Simulation summary

Calculations on C10H5FO3 (P-1) with r2SCAN+rVV10 yield an elastic modulus c11 of 30.0 GPa, an elastic modulus c12 of 14.2 GPa, an elastic modulus c13 of 11.9 GPa, an elastic modulus c22 of 22.4 GPa, an elastic modulus c23 of 5.9 GPa and an elastic modulus c33 of 43.9 GPa.

With r2SCAN+rVV10, we obtain for C10H32CuN2O14P4 (P-1) an average net Bader charge per N atom of -1.15 e, an average net Bader charge per H atom of 0.26 e, an average net Bader charge per Cu atom of 1.33 e, an average net Bader charge per C atom of -0.16 e, an average net Bader charge per P atom of 3.64 e and an average net Bader charge per O atom of -1.46 e.

With r2SCAN+rVV10, we obtain for francium potassium bromide (Fr2KBr3) (P-3m1) an electric field gradient (EFG) Vzz at francium nuclei of -10.4 ×10²¹ V/m², a η of the EFG at Fr of 0.00, an electric field gradient (EFG) Vzz at potassium nuclei of 0.90 ×10²¹ V/m², a η of the EFG at K of 0.00, a size of the K NMR quadrupolar coupling CQ of 1.31 MHz and a position of the highest-frequency peak in the potassium NQR spectrum of 0.657 MHz.

With r2SCAN+U, we obtain for AgNi(SO4)2 (P-1) a shear modulus G of 25.5 GPa, a modulus of elasticity in tension of 59.7 GPa, a Poisson's ratio of 0.17, a crystal density of 3.97 g/cm^3, a bulk modulus (K) of 23.2 GPa and a Ranganathan–Ostoja-Starzewski anisotropy index of 3.4.

With r2SCAN, we obtain for Rb2AsF5 (Cmcm) an average net Bader charge per Rb atom of 0.92 e, an average net Bader charge per As atom of 2.02 e and an average net Bader charge per F atom of -0.77 e.

With r2SCAN+rVV10, we obtain for C4H10N8O8 (P21/c) an electron occupation of the 2p subshell per nitrogen atom of 2.6 and a centroid of the occupied N 2p PDOS (E_VBM = 0) of -5.94 eV.

Calculations on intermetallic MoNi5Pt6 (Cmmm) with r2SCAN yield a saturation magnetisation μ_0M_s of 0.30 T and a degree of spin polarisation at the Fermi energy of -53 %.

With r2SCAN, we obtain for intermetallic Y2Pd9Sn (P4/mmm) a bulk modulus B of 146 GPa.

With r2SCAN, we obtain for intermetallic YPt4Al (Cmmm) an electron occupation of the 4d subshell per yttrium atom of 1.9, a DOS-weighted average of E − EF over occupied Y 4d states of -3.20 eV, an electron occupation of the 5d subshell per platinum atom of 9.0, a DOS-weighted average of E − EF over occupied Pt 5d states of -3.50 eV, an electron occupation of the 3p subshell per aluminum atom of 2.2 and a DOS-weighted average of E − EF over occupied Al 3p states of -4.37 eV.

With r2SCAN + spin-orbit coupling, we obtain for silver vanadium oxide (AgV3O8) (P21/m) a magnitude of the valence-band spin splitting of 0.00 meV, a valence-band spin-splitting constant of 0.00 eV Å, a CB spin splitting of 0.00 meV and a spin-splitting coefficient αCB of 0.00 eV Å.

Calculations on SrCPH6I3 (Pm) with r2SCAN yield a shortest C–H distance of 1.09 Å, a shortest P–H distance of 1.40 Å, a shortest H–I distance of 2.88 Å and a shortest Sr–I distance of 3.24 Å.

Calculations on calcium palladium platinum germanide (CaPdPtGe2) (I-4m2) with r2SCAN yield a mean atomic volume of 18.8 A^3/atom.